{"formula": "Ta2Mn2O9", "sg": "C2/m, #12", "xc": "r2SCAN+U", "calculated Eg [eV]": 2.2}